Relaxed structures from a DFT study of interstitial H in amorphous In-Si oxide (In:Si = 5:1)

They can include metastable forms and reference structures, such as a clean host or a free molecule. Learned potentials proposed many of the starting structures, and made any amorphous part.

A periodic cell (HIn50O95Si10, charge +1), relaxed in r2SCAN:
156
Lattice="12.8257 0 0 0 12.8257 0 0 0 12.8257" pbc="T T T"
Si 4.238 1.966 0.146
In 9.979 5.617 0.172
O 8.036 6.392 0.188
O 12.483 3.673 0.254
O 4.564 7.832 0.259
In 3.273 9.633 0.319
In 6.565 4.9 0.431
In 12.516 7.984 0.504
In 10.321 12.351 0.529
In 6.962 11.134 0.728
O 10.802 1.48 0.763
O 2.85 1.555 0.861
O 4.976 3.156 1.066
O 2.462 11.392 1.113
O 0.446 6.107 1.203
O 10.494 7.638 1.178
O 2.955 4.925 1.41
In 8.241 8.045 1.583
O 0.543 0.579 1.821
O 10.385 4.571 2.104
O 0.103 9.221 2.112
In 11.745 2.58 2.193
Si 4.111 4.091 2.15
O 7.639 4.351 2.17
In 0.213 11.354 2.168
O 8.329 10.104 2.252
O 5.694 11.275 2.274
O 3.353 9.198 2.396
O 10.967 11.641 2.364
O 5.194 5.254 2.623
O 6.421 8.152 2.588
In 4.547 7.476 2.75
In 1.999 1.647 2.867
O 0.712 3.346 2.876
Si 9.015 4.918 2.894
In 1.351 5.303 2.946
O 8.934 6.557 3.018
In 3.719 11.282 2.953
In 10.894 7.406 3.313
O 3.627 3.127 3.355
O 2.689 6.864 3.481
In 1.552 8.751 3.522
In 6.621 9.941 3.725
In 9.641 10.931 3.735
O 10.695 1.989 3.844
O 12.805 6.848 3.841
O 1.579 10.991 3.759
O 3.472 0.311 3.962
In 6.592 4.682 4.121
O 8.689 4.393 4.4
O 10.337 9.07 4.393
O 4.746 10.311 4.635
O 7.777 11.38 4.695
O 1.152 1.32 4.791
O 4.904 7.318 5.009
In 4.405 1.834 5.069
O 1.643 4.96 5.119
O 7.452 8.375 5.251
Si 11.019 2.337 5.353
O 5.714 3.396 5.421
O 10.539 6.414 5.428
In 1.66 12.27 5.402
O 12.034 3.631 5.509
O 2.021 8.744 5.538
In 2.821 6.748 5.646
O 10.19 11.791 5.632
In 12.506 5.756 5.671
In 1.221 3.051 5.883
O 6.824 5.849 5.935
Si 6.292 7.424 5.858
O 11.708 1.054 6.141
In 9.512 8.309 6.139
O 9.711 2.803 6.221
O 5.469 0.561 6.331
In 4.809 11.407 6.29
O 12.791 11.38 6.332
In 9.296 4.979 6.369
Si 11.459 12.314 6.476
O 3.097 2.488 6.576
In 8.249 11.776 6.631
O 2.865 11.577 6.934
O 0.88 6.805 7.005
In 0.64 9.037 7.007
In 5.861 4.253 7.297
O 3.594 5.969 7.419
O 6.074 7.931 7.413
O 11.45 8.73 7.44
O 8.806 9.854 7.424
O 9.195 6.813 7.697
O 6.335 11.262 7.724
O 7.958 4.145 7.805
O 0.653 3.801 7.903
O 10.951 12.216 8.038
O 8.168 0.518 8.068
In 9.165 2.366 8.149
O 11.088 4.883 8.137
In 6.042 0.651 8.352
In 3.082 1.914 8.525
O 11.271 2.249 8.593
In 1.796 5.577 8.622
O 1.305 0.628 8.664
O 5.293 2.68 8.678
Si 12.05 3.685 8.719
In 7.014 9.519 8.669
In 10.525 10.225 8.741
In 11.182 6.936 8.788
In 4.551 7.27 8.783
O 1.622 9.589 8.794
In 2.27 11.595 8.975
O 5.796 5.505 9.065
In 7.815 6.152 9.1
O 4.095 0.117 9.194
In 12.214 0.45 9.51
O 2.834 3.82 9.499
O 0.251 6.707 9.587
O 5.092 9.076 9.721
O 8.616 10.782 9.893
O 10.427 8.471 9.96
O 2.976 6.847 10.106
O 12.155 11.135 10.064
O 8.656 2.288 10.173
O 7.504 7.994 10.151
O 12.403 3.701 10.318
In 5.005 3.962 10.418
O 8.895 5.057 10.399
In 1.34 8.27 10.396
O 6.539 0.223 10.456
In 8.674 12.796 10.56
O 10.653 0.531 10.954
H 6.407 0.924 11.128
In 1.61 3.148 11.1
Si 8.484 3.642 11.067
O 2.527 11.643 11.119
In 4.555 12.182 11.179
In 9.043 9.172 11.259
O 0.554 1.388 11.375
O 3.745 2.623 11.553
O 6.931 3.61 11.591
In 5.868 8.521 11.606
O 12.608 9.124 11.602
Si 11.985 10.61 11.591
In 11.307 2.397 11.808
O 1.507 5.084 11.856
O 4.989 5.396 11.945
O 11.761 6.083 12.044
O 10.451 10.499 12.146
O 9.575 3.617 12.284
O 5.147 10.51 12.264
In 3.178 6.322 12.373
O 1.94 8.095 12.457
O 5.184 0.719 12.649
O 8.341 12.373 12.648
In 1.525 0.055 12.72
Si 0.117 5.176 12.722
O 7.562 9.213 12.671
O 12.609 11.601 12.723

A periodic cell (HIn50O95Si10, charge +1), relaxed in HSE06:
156
Lattice="12.8257 0 0 0 12.8257 0 0 0 12.8257" pbc="T T T"
O 4.579 7.859 0.141
Si 4.238 1.994 0.154
In 9.989 5.609 0.16
O 8.05 6.357 0.206
O 12.436 3.714 0.264
In 3.319 9.599 0.331
In 6.574 4.874 0.398
In 12.513 7.991 0.524
In 10.349 12.361 0.571
In 6.991 11.113 0.732
O 10.851 1.481 0.776
O 2.868 1.547 0.87
O 4.968 3.18 1.087
O 2.543 11.365 1.078
O 0.453 6.12 1.189
O 10.504 7.62 1.201
O 2.962 4.956 1.438
In 8.216 8.023 1.573
O 0.608 0.508 1.821
O 10.33 4.566 2.092
O 0.14 9.217 2.123
In 11.679 2.685 2.192
Si 4.098 4.102 2.178
O 7.594 4.348 2.171
In 0.216 11.335 2.176
O 8.332 10.065 2.255
O 5.722 11.276 2.263
O 3.399 9.176 2.404
O 10.973 11.616 2.384
O 6.394 8.157 2.573
O 5.161 5.251 2.712
O 0.691 3.351 2.84
In 1.977 1.655 2.863
Si 8.965 4.923 2.885
In 1.339 5.308 2.939
In 4.55 7.46 2.869
In 3.748 11.298 2.926
O 8.908 6.554 3.01
In 10.864 7.382 3.322
O 3.607 3.115 3.36
O 2.658 6.88 3.513
In 1.597 8.787 3.52
In 6.618 9.936 3.714
In 9.646 10.89 3.738
O 1.611 10.994 3.74
O 10.687 2.025 3.837
O 12.752 6.775 3.818
O 3.472 0.306 3.952
In 6.571 4.616 4.137
O 8.662 4.397 4.393
O 10.319 9.038 4.406
O 4.759 10.336 4.621
O 7.795 11.343 4.684
O 1.192 1.335 4.808
In 4.374 1.816 5.079
O 1.633 4.956 5.114
O 4.874 7.337 5.061
Si 11.024 2.346 5.346
O 7.439 8.338 5.261
O 5.72 3.337 5.441
O 10.518 6.4 5.442
In 1.665 12.267 5.382
O 12.051 3.624 5.511
O 1.967 8.735 5.545
O 10.188 11.778 5.629
In 12.486 5.741 5.652
In 2.76 6.751 5.665
In 1.231 3.061 5.901
O 6.776 5.81 5.927
Si 6.282 7.393 5.875
O 11.692 1.049 6.112
O 9.73 2.825 6.22
In 9.492 8.298 6.15
O 5.428 0.551 6.344
In 4.793 11.408 6.284
O 12.792 11.393 6.287
In 9.294 4.974 6.367
Si 11.461 12.31 6.455
O 3.094 2.488 6.593
In 8.249 11.768 6.609
O 2.858 11.587 6.93
O 0.815 6.798 6.997
In 0.625 9.015 7.035
In 5.93 4.186 7.308
O 3.51 6.044 7.447
O 6.099 7.882 7.435
O 11.438 8.742 7.449
O 8.802 9.855 7.424
O 9.184 6.808 7.701
O 6.337 11.245 7.69
O 7.989 4.129 7.797
O 0.645 3.828 7.907
O 8.148 0.54 7.977
O 10.985 12.211 8.024
In 9.185 2.343 8.134
O 11.088 4.899 8.174
In 6.053 0.633 8.343
In 3.096 1.904 8.528
O 11.283 2.256 8.586
In 1.77 5.59 8.636
In 7.006 9.51 8.629
O 1.316 0.628 8.697
O 5.309 2.667 8.689
Si 12.05 3.695 8.729
In 10.523 10.24 8.737
In 11.183 6.953 8.787
In 4.543 7.256 8.789
O 1.601 9.605 8.809
O 5.793 5.484 9.04
In 2.284 11.603 8.975
In 7.799 6.174 9.097
O 4.117 0.124 9.197
In 12.22 0.449 9.509
O 2.83 3.803 9.492
O 0.253 6.745 9.581
O 5.096 9.073 9.673
O 10.42 8.488 9.95
O 8.646 10.823 9.89
O 8.657 2.283 10.149
O 2.97 6.851 10.118
O 7.51 8.028 10.129
O 12.135 11.141 10.081
O 12.415 3.69 10.322
O 6.572 0.231 10.447
In 5 3.954 10.411
O 8.848 5.061 10.391
In 1.339 8.285 10.414
In 8.691 12.802 10.626
O 10.665 0.56 10.943
Si 8.484 3.633 11.045
H 6.415 0.94 11.099
In 1.619 3.147 11.094
O 2.547 11.687 11.101
In 9.053 9.212 11.24
In 4.56 12.217 11.195
O 0.573 1.4 11.406
O 3.736 2.656 11.572
O 6.938 3.586 11.582
In 5.885 8.588 11.555
O 12.601 9.127 11.625
Si 11.98 10.614 11.605
In 11.335 2.392 11.817
O 1.512 5.07 11.869
O 4.983 5.36 11.951
O 11.759 6.099 12.043
O 9.592 3.615 12.245
O 5.199 10.549 12.238
O 10.451 10.517 12.165
In 3.191 6.334 12.345
O 1.948 8.102 12.455
O 5.2 0.773 12.62
In 1.548 0.038 12.73
Si 0.116 5.194 12.713
O 7.585 9.204 12.655
O 12.621 11.593 12.733
O 8.372 12.374 12.695

A periodic cell (HIn50O95Si10, charge -1), relaxed in r2SCAN:
156
Lattice="12.8257 0 0 0 12.8257 0 0 0 12.8257" pbc="T T T"
In 1.506 0.229 0.03
O 5.209 0.739 0.119
In 3.127 9.73 0.119
In 9.943 5.612 0.157
O 8.005 6.391 0.198
O 4.532 7.873 0.211
Si 4.261 2.001 0.272
O 12.445 3.63 0.295
In 6.538 4.895 0.432
In 12.54 7.944 0.479
In 10.315 12.356 0.546
O 10.782 1.483 0.79
In 6.922 11.162 0.761
O 2.836 1.723 1
O 10.477 7.639 1.146
O 2.357 11.446 1.128
O 4.996 3.227 1.155
O 0.359 6.043 1.234
O 2.945 4.955 1.45
In 8.22 8.054 1.563
O 0.515 0.645 1.93
O 10.345 4.574 2.099
O 0.035 9.221 2.118
In 11.752 2.603 2.191
Si 4.102 4.149 2.213
O 7.601 4.368 2.186
In 0.212 11.36 2.162
O 3.296 9.257 2.259
O 8.307 10.088 2.266
O 5.695 11.292 2.342
O 10.97 11.662 2.388
In 4.502 7.538 2.49
O 6.401 8.142 2.586
O 5.171 5.327 2.668
Si 8.985 4.931 2.897
In 3.697 11.295 2.902
In 1.99 1.721 2.968
O 0.692 3.397 2.956
In 1.349 5.343 2.95
O 8.906 6.571 3.005
In 10.872 7.434 3.276
O 3.623 3.212 3.446
O 2.725 6.911 3.41
In 1.551 8.765 3.449
In 6.587 9.909 3.747
In 9.621 10.928 3.726
O 12.784 6.854 3.803
O 1.579 10.994 3.769
O 10.726 2.046 3.864
O 3.474 0.323 3.978
In 6.567 4.74 4.143
O 8.668 4.4 4.403
O 10.332 9.083 4.389
O 4.676 10.268 4.614
O 7.748 11.374 4.671
O 1.25 1.406 4.926
O 4.952 7.282 5.033
In 4.375 1.855 5.125
O 1.658 5.083 5.187
O 7.448 8.371 5.259
Si 11.063 2.375 5.372
O 5.737 3.391 5.43
O 10.489 6.428 5.364
In 1.663 12.286 5.409
O 1.87 8.593 5.485
O 12.089 3.659 5.552
In 12.463 5.797 5.622
In 2.95 6.786 5.556
O 10.162 11.841 5.605
Si 6.323 7.398 5.898
In 1.275 3.164 5.996
O 6.871 5.829 5.972
O 11.726 1.068 6.135
O 9.764 2.85 6.24
In 9.504 8.333 6.153
In 4.785 11.423 6.233
O 12.756 11.384 6.23
O 5.412 0.578 6.388
In 9.287 5.008 6.375
Si 11.445 12.327 6.449
In 8.225 11.789 6.599
O 3.144 2.58 6.677
In 0.483 9.069 6.887
O 2.866 11.596 6.928
O 0.32 6.835 7.236
In 5.976 4.092 7.351
O 11.317 8.871 7.38
O 8.763 9.888 7.421
O 3.338 6.218 7.491
O 6.117 7.89 7.453
O 6.318 11.222 7.631
O 9.206 6.813 7.671
O 8.015 4.118 7.836
O 8.155 0.554 7.953
O 0.648 3.869 7.988
O 10.981 12.224 8.018
In 9.209 2.331 8.155
O 11.04 4.886 8.248
In 6.044 0.531 8.42
In 3.087 1.821 8.58
O 11.31 2.242 8.62
O 1.508 9.55 8.577
O 5.3 2.598 8.733
In 11.377 6.996 8.71
In 7.025 9.562 8.695
O 1.339 0.49 8.807
Si 12.032 3.709 8.782
In 1.711 5.69 8.752
In 4.567 7.268 8.818
In 10.474 10.268 8.775
O 5.783 5.455 9.017
In 2.347 11.411 9.026
In 7.827 6.192 9.088
O 4.023 0.011 9.249
O 2.844 3.784 9.533
In 12.198 0.418 9.551
O 5.128 9.1 9.688
O 0.331 6.844 9.822
O 10.44 8.452 9.922
O 8.643 10.781 9.931
O 12.116 11.144 10.103
O 8.625 2.306 10.158
O 3.034 6.897 10.194
O 7.508 8.005 10.166
O 12.388 3.714 10.375
In 4.998 3.918 10.444
O 8.814 5.082 10.446
In 1.482 8.519 10.44
O 6.504 12.814 10.353
In 8.521 0.006 10.679
O 2.532 10.356 10.94
O 10.568 0.528 10.959
In 1.624 3.111 11.111
Si 8.438 3.642 11.068
In 9.076 9.143 11.262
In 4.691 12.378 11.289
O 0.473 1.416 11.416
H 2.856 0.003 11.569
O 3.786 2.596 11.64
O 6.9 3.598 11.616
In 5.842 8.641 11.602
O 12.608 9.162 11.649
Si 11.98 10.634 11.639
In 11.257 2.384 11.815
O 1.492 5.016 11.91
O 4.954 5.373 11.961
O 11.729 6.023 12.047
O 10.448 10.499 12.2
O 9.536 3.605 12.283
In 3.144 6.327 12.341
O 5.153 10.603 12.319
O 1.85 7.985 12.601
Si 0.081 5.128 12.738
O 7.567 9.242 12.664
O 12.603 11.678 12.736
O 8.326 12.398 12.755

A periodic cell (HIn50O95Si10, charge -1), relaxed in HSE06:
156
Lattice="12.8257 0 0 0 12.8257 0 0 0 12.8257" pbc="T T T"
In 1.525 0.23 0.042
O 5.229 0.785 0.111
In 3.134 9.734 0.109
In 9.957 5.596 0.17
O 8.023 6.359 0.216
O 4.536 7.884 0.182
Si 4.26 2.023 0.282
O 12.41 3.661 0.301
In 6.547 4.872 0.402
In 12.545 7.957 0.508
In 10.331 12.356 0.582
O 10.807 1.479 0.795
In 6.955 11.127 0.772
O 2.849 1.717 1.015
O 2.387 11.444 1.117
O 4.986 3.252 1.166
O 0.368 6.057 1.218
O 10.493 7.617 1.186
O 2.948 4.98 1.465
In 8.209 8.03 1.564
O 0.544 0.624 1.939
O 10.294 4.554 2.091
O 0.09 9.236 2.122
In 11.736 2.638 2.189
Si 4.092 4.162 2.229
O 7.555 4.354 2.18
In 0.228 11.364 2.165
O 3.334 9.276 2.252
O 8.316 10.055 2.265
O 5.72 11.29 2.331
O 10.98 11.639 2.404
In 4.496 7.537 2.473
O 6.386 8.152 2.575
O 5.145 5.334 2.719
O 0.69 3.405 2.926
Si 8.936 4.914 2.886
In 1.339 5.356 2.944
In 3.726 11.323 2.886
In 1.984 1.733 2.973
O 8.875 6.549 3.002
In 10.838 7.383 3.303
O 3.615 3.213 3.45
O 2.711 6.94 3.402
In 1.603 8.814 3.445
In 6.582 9.905 3.745
In 9.633 10.887 3.727
O 12.737 6.783 3.793
O 1.609 11.017 3.761
O 10.737 2.077 3.863
O 3.482 0.338 3.963
In 6.535 4.701 4.152
O 8.625 4.386 4.392
O 10.307 9.041 4.395
O 4.691 10.314 4.609
O 7.772 11.341 4.661
O 1.286 1.419 4.943
In 4.358 1.842 5.138
O 4.921 7.318 5.063
O 1.664 5.088 5.185
O 7.431 8.359 5.27
Si 11.081 2.386 5.372
O 5.72 3.365 5.448
O 10.474 6.402 5.376
In 1.666 12.291 5.406
In 2.933 6.796 5.546
O 1.821 8.577 5.476
O 12.122 3.65 5.559
In 12.454 5.783 5.622
O 10.166 11.819 5.604
Si 6.304 7.389 5.902
In 1.299 3.179 6.011
O 6.827 5.815 5.953
O 11.714 1.062 6.116
O 9.795 2.881 6.24
In 9.488 8.325 6.166
O 12.761 11.393 6.202
In 4.772 11.422 6.25
O 5.382 0.569 6.405
In 9.253 5.008 6.356
Si 11.448 12.321 6.435
In 8.227 11.776 6.581
O 3.14 2.56 6.699
In 0.476 9.046 6.908
O 2.859 11.604 6.934
O 0.287 6.831 7.228
In 5.99 4.06 7.359
O 11.309 8.872 7.383
O 8.759 9.888 7.425
O 3.292 6.267 7.492
O 6.123 7.863 7.465
O 6.322 11.211 7.621
O 9.177 6.802 7.659
O 8.016 4.1 7.807
O 8.142 0.579 7.866
O 0.647 3.9 7.995
O 11.007 12.215 8.008
In 9.219 2.325 8.135
O 11.048 4.905 8.291
In 6.063 0.527 8.414
In 3.1 1.8 8.592
O 11.32 2.253 8.612
O 1.484 9.568 8.586
O 5.31 2.59 8.742
In 1.692 5.709 8.745
In 11.371 7.002 8.718
In 7.017 9.549 8.672
Si 12.036 3.72 8.793
In 4.558 7.251 8.816
In 10.477 10.273 8.77
O 1.349 0.478 8.851
O 5.775 5.442 9.002
In 2.356 11.409 9.04
In 7.804 6.211 9.079
O 4.04 0.005 9.262
In 12.198 0.416 9.549
O 2.847 3.751 9.532
O 5.135 9.072 9.677
O 0.333 6.873 9.804
O 10.435 8.464 9.915
O 8.665 10.807 9.928
O 8.617 2.302 10.128
O 12.095 11.15 10.121
O 3.026 6.889 10.188
O 7.516 8.029 10.151
O 6.537 12.824 10.341
O 12.4 3.695 10.381
In 4.99 3.91 10.441
O 8.768 5.079 10.415
In 1.473 8.527 10.45
In 8.539 0.007 10.717
O 10.575 0.558 10.942
O 2.541 10.337 10.933
Si 8.435 3.636 11.038
In 1.63 3.115 11.108
In 9.078 9.174 11.243
In 4.733 12.413 11.302
O 0.496 1.428 11.448
H 2.885 0 11.577
O 6.902 3.582 11.601
In 5.843 8.672 11.589
O 3.779 2.619 11.658
O 12.603 9.169 11.677
Si 11.974 10.64 11.655
In 11.274 2.382 11.822
O 1.492 5.009 11.916
O 4.952 5.36 11.959
O 11.72 6.032 12.049
O 9.548 3.609 12.236
O 10.444 10.51 12.215
In 3.147 6.335 12.32
O 5.184 10.624 12.305
O 1.86 7.991 12.593
Si 0.077 5.142 12.729
O 7.58 9.221 12.654
O 12.604 11.681 12.747
O 8.348 12.384 12.78

A periodic cell (HIn50O95Si10, charge +1), relaxed in r2SCAN:
156
Lattice="12.8257 0 0 0 12.8257 0 0 0 12.8257" pbc="T T T"
Si 4.266 2.033 0.18
In 9.982 5.603 0.161
O 8.044 6.396 0.183
O 4.566 7.827 0.237
O 12.475 3.66 0.25
In 3.28 9.629 0.313
In 6.569 4.927 0.418
In 12.516 7.977 0.498
In 10.29 12.359 0.497
O 10.789 1.476 0.764
In 6.978 11.073 0.756
O 2.991 1.413 0.902
O 4.99 3.203 1.093
O 2.436 11.366 1.117
O 0.446 6.098 1.2
O 10.494 7.629 1.171
O 2.96 4.934 1.423
In 8.245 8.034 1.59
O 0.569 0.606 1.789
O 10.379 4.575 2.088
O 0.089 9.222 2.104
In 0.215 11.364 2.133
In 11.787 2.539 2.181
Si 4.113 4.128 2.189
O 7.628 4.363 2.166
O 8.338 10.09 2.25
O 5.692 11.292 2.282
O 10.969 11.656 2.332
O 3.351 9.195 2.392
O 6.413 8.175 2.577
O 5.187 5.284 2.669
In 4.547 7.492 2.789
In 2.023 1.637 2.873
O 0.743 3.342 2.86
Si 9.015 4.92 2.884
In 1.346 5.311 2.95
O 8.928 6.559 3.024
In 3.714 11.276 2.956
In 10.894 7.409 3.304
O 3.637 3.127 3.363
O 2.684 6.872 3.491
In 1.539 8.759 3.512
In 6.618 9.95 3.74
In 9.658 10.939 3.716
O 1.565 11 3.741
O 10.715 1.99 3.832
O 12.804 6.852 3.834
O 3.474 0.31 3.969
In 6.606 4.682 4.13
O 8.699 4.391 4.391
O 10.337 9.073 4.381
O 4.738 10.318 4.636
O 7.792 11.396 4.657
O 1.143 1.322 4.78
O 4.896 7.344 5.034
In 4.417 1.828 5.079
O 1.64 4.971 5.122
Si 11.025 2.339 5.344
O 7.447 8.384 5.253
O 5.728 3.388 5.42
O 10.541 6.421 5.419
In 1.643 12.27 5.389
O 12.038 3.638 5.501
O 2.007 8.759 5.528
O 10.193 11.797 5.612
In 12.507 5.769 5.671
In 2.807 6.768 5.656
In 1.217 3.057 5.872
O 6.82 5.855 5.932
Si 6.293 7.431 5.871
O 11.71 1.056 6.136
In 9.516 8.319 6.133
O 9.72 2.81 6.208
In 4.774 11.413 6.3
O 12.782 11.373 6.321
O 5.455 0.559 6.35
In 9.31 4.981 6.362
Si 11.454 12.314 6.466
O 3.091 2.506 6.56
In 8.24 11.779 6.6
O 2.82 11.542 6.918
O 0.868 6.823 7.011
In 0.636 9.076 7.001
In 5.877 4.243 7.297
O 3.579 5.996 7.428
O 6.098 7.92 7.435
O 11.45 8.741 7.437
O 8.814 9.863 7.409
O 9.204 6.819 7.688
O 6.341 11.229 7.665
O 7.969 4.154 7.795
O 0.654 3.802 7.908
O 8.177 0.522 8.012
O 10.948 12.213 8.025
In 9.157 2.358 8.131
O 11.089 4.888 8.133
In 6.056 0.63 8.378
In 3.077 1.914 8.501
O 11.258 2.252 8.589
In 1.797 5.582 8.62
O 1.267 0.641 8.676
O 5.285 2.684 8.666
Si 12.044 3.684 8.714
In 7.03 9.543 8.675
In 10.509 10.233 8.743
In 11.198 6.946 8.769
In 4.558 7.283 8.791
O 1.608 9.605 8.805
In 2.243 11.617 8.973
O 4.042 0.111 9.106
O 5.794 5.504 9.061
In 7.812 6.164 9.079
In 12.165 0.445 9.511
O 2.839 3.809 9.511
O 0.254 6.695 9.599
O 5.089 9.11 9.724
O 8.629 10.764 9.898
O 10.434 8.463 9.955
O 8.616 2.294 10.147
O 2.98 6.853 10.111
O 7.497 7.995 10.147
O 12.145 11.137 10.066
O 12.389 3.691 10.316
O 6.478 0.09 10.365
In 5.018 3.943 10.404
O 8.835 5.06 10.416
In 1.335 8.27 10.394
In 8.545 12.811 10.57
O 10.583 0.522 10.954
In 4.686 12.1 11.024
In 1.581 3.139 11.063
Si 8.456 3.629 11.064
O 2.626 11.672 11.121
In 9.053 9.157 11.256
O 0.554 1.378 11.391
O 3.772 2.584 11.57
O 6.915 3.569 11.631
In 5.874 8.526 11.599
O 12.601 9.121 11.598
Si 11.979 10.609 11.592
In 11.287 2.382 11.805
O 1.514 5.059 11.865
O 4.977 5.37 11.939
O 11.766 6.071 12.04
O 10.449 10.497 12.159
H 6.175 1.039 12.282
O 9.566 3.606 12.266
O 5.157 10.514 12.294
In 3.177 6.323 12.362
O 1.934 8.092 12.457
In 1.566 0.031 12.69
O 5.341 0.797 12.725
Si 0.118 5.162 12.723
O 7.574 9.191 12.669
O 12.628 11.603 12.704
O 8.283 12.4 12.682

A periodic cell (HIn50O95Si10, charge +1), relaxed in HSE06:
156
Lattice="12.8257 0 0 0 12.8257 0 0 0 12.8257" pbc="T T T"
In 9.995 5.595 0.146
O 4.583 7.853 0.11
Si 4.26 2.064 0.2
O 8.062 6.363 0.201
O 12.424 3.703 0.259
In 3.333 9.596 0.325
In 6.579 4.907 0.384
In 12.518 7.983 0.515
In 10.313 12.37 0.529
O 10.838 1.477 0.776
In 7.004 11.056 0.754
O 2.994 1.427 0.91
O 4.979 3.229 1.12
O 2.517 11.335 1.086
O 0.454 6.111 1.185
O 10.508 7.61 1.19
O 2.965 4.967 1.453
In 8.221 8.014 1.579
O 0.634 0.527 1.784
O 10.322 4.56 2.076
O 0.126 9.216 2.115
In 0.218 11.344 2.136
In 11.697 2.671 2.181
Si 4.096 4.14 2.223
O 7.581 4.367 2.167
O 8.339 10.052 2.249
O 5.718 11.287 2.268
O 10.971 11.626 2.34
O 3.398 9.171 2.4
O 6.387 8.174 2.565
O 0.71 3.348 2.825
O 5.15 5.279 2.765
In 1.986 1.645 2.869
Si 8.966 4.926 2.875
In 1.334 5.315 2.944
In 4.551 7.478 2.915
In 3.741 11.292 2.928
O 8.912 6.556 3.012
In 10.87 7.391 3.309
O 3.606 3.117 3.369
O 2.654 6.888 3.528
In 1.583 8.793 3.51
In 6.617 9.944 3.726
In 9.663 10.9 3.713
O 1.595 11.001 3.722
O 10.701 2.025 3.829
O 12.754 6.782 3.812
O 3.469 0.307 3.955
In 6.585 4.617 4.147
O 8.672 4.396 4.383
O 10.322 9.044 4.392
O 4.752 10.342 4.62
O 7.811 11.359 4.644
O 1.177 1.334 4.801
In 4.383 1.81 5.087
O 1.627 4.966 5.118
O 4.869 7.364 5.093
Si 11.028 2.349 5.34
O 7.436 8.346 5.261
O 5.73 3.332 5.44
O 10.521 6.408 5.433
In 1.65 12.264 5.368
O 12.052 3.631 5.506
O 1.953 8.75 5.536
O 10.193 11.785 5.603
In 12.487 5.755 5.653
In 2.745 6.77 5.678
In 1.225 3.066 5.89
O 6.776 5.816 5.923
Si 6.287 7.401 5.89
O 11.693 1.052 6.112
In 9.499 8.307 6.141
O 9.736 2.834 6.21
In 4.764 11.412 6.291
O 12.784 11.385 6.281
O 5.42 0.549 6.356
In 9.305 4.978 6.36
Si 11.456 12.31 6.445
O 3.085 2.504 6.576
In 8.243 11.771 6.575
O 2.82 11.557 6.913
O 0.809 6.815 7.001
In 0.622 9.061 7.028
In 5.936 4.181 7.307
O 11.442 8.751 7.446
O 8.814 9.864 7.404
O 3.504 6.061 7.454
O 6.13 7.869 7.458
O 6.347 11.213 7.627
O 9.196 6.812 7.691
O 7.995 4.141 7.785
O 8.161 0.545 7.924
O 0.646 3.827 7.914
O 10.976 12.205 8.01
In 9.174 2.341 8.12
O 11.088 4.902 8.176
In 6.07 0.614 8.364
In 3.089 1.903 8.502
O 11.268 2.259 8.586
In 1.772 5.594 8.633
In 7.028 9.537 8.636
O 1.274 0.637 8.712
O 5.302 2.672 8.677
Si 12.045 3.693 8.727
In 10.507 10.243 8.737
In 11.199 6.961 8.769
In 4.553 7.268 8.793
O 1.592 9.625 8.82
O 5.79 5.483 9.039
In 2.267 11.628 8.974
O 4.063 0.121 9.101
In 7.795 6.186 9.073
In 12.167 0.439 9.506
O 2.836 3.788 9.508
O 0.259 6.735 9.589
O 5.097 9.102 9.669
O 10.428 8.477 9.945
O 8.652 10.794 9.89
O 8.611 2.286 10.124
O 2.975 6.856 10.117
O 7.507 8.027 10.124
O 12.123 11.141 10.077
O 6.503 0.079 10.343
O 12.404 3.677 10.322
In 5.015 3.932 10.397
O 8.774 5.06 10.411
In 1.336 8.286 10.409
In 8.554 12.812 10.617
O 10.591 0.546 10.943
Si 8.454 3.616 11.045
In 4.705 12.155 11.041
In 1.595 3.132 11.063
O 2.659 11.732 11.105
In 9.063 9.194 11.237
O 0.575 1.391 11.427
In 5.893 8.594 11.542
O 3.775 2.604 11.587
O 6.922 3.534 11.635
O 12.592 9.121 11.615
Si 11.976 10.611 11.601
In 11.317 2.373 11.812
O 1.521 5.042 11.878
O 4.971 5.332 11.944
O 11.766 6.087 12.035
O 9.587 3.605 12.223
O 10.45 10.516 12.173
H 6.199 1.114 12.349
In 3.19 6.336 12.329
O 5.207 10.551 12.264
O 1.945 8.101 12.451
In 1.592 0.012 12.701
O 5.351 0.844 12.732
Si 0.118 5.179 12.713
O 7.597 9.183 12.652
O 12.647 11.59 12.708
O 8.309 12.4 12.714
